Formula	System	Method	Remark	Result
gaseous Ti(NMe2)3(OSiH3)⁺	doublet, cation of: tris(dimethylamido)(siloxo)titanium	ωB97X-D3(BJ)	-	Hirshfeld charge on Ti 0.59 e; lowest charge on any dimethylamino ligand from Hirshfeld population analysis 0.06 e; max q_Hirshfeld(NMe2 ligand) 0.40 e; Hirshfeld population charge on the siloxy ligand -0.15 e; Hirshfeld spin population on the Ti atom -0.06; lowest spin population on any dimethylamino ligand from Hirshfeld analysis 0.03
*CH₃CH₂OH → *CH₂CH₂OH + *H on N(CH₃)₂*-precovered Mo(110), 4.5 N(CH₃)₂* nm⁻²	1.12 nm² cell	harmonic transition-state theory on RPBE//rev-vdW-DF2	the layer rearranges into a higher form than its reference, and a lower one may exist	log10 of the reverse rate constant in s⁻¹ at 300 °C, per site at unit coverages 7.4; log10 of the reactive sticking coefficient at 300 °C, neglecting site blocking by the layer -17.7
amorphous InGaZnO_x (In/Ga/Zn molar ratio 2/3/1)	O atom (bonded to 2 Ga and 1 Zn; 3.21 Å from the defect) at an O vacancy holding two H (charge +2; as one H on metal and a hydroxyl; the missing O was bonded to 1 In, 2 Ga and 1 Zn; nearest metals Ga at 1.8 Å, Ga at 2.3 Å, In at 2.4 Å, Zn at 2.8 Å and Ga at 3.4 Å)	DFT (r2SCAN)	not checked against measurements; a learned potential made the glass; without the cell's charged background, about 0.2 eV higher per unit of positive charge; with the core hole its sign may differ	initial-state O 1s core-level shift (CLS) from the mean O binding energy in the defect-free film 0.26 eV; initial-state oxygen 1s core-electron binding energy minus that of the same atom without the defect 0.35 eV
a single Ag adatom on Cu(110) under 3% of biaxial compression	-	transition-state theory on PBEsol with r²SCAN+rVV10's prefactor	not checked against measurements; the prefactor is assumed, and may be tenfold off	rate constant k_ex(25 °C) per path for exchange with a surface atom 7.6e+06 s⁻¹; rate constant k_ex(100 °C) per path for exchange with a surface atom 9.1e+07 s⁻¹; rate constant k_ex(250 °C) per path for exchange with a surface atom 1.5e+09 s⁻¹; rate constant k_ex(400 °C) per path for exchange with a surface atom 7.3e+09 s⁻¹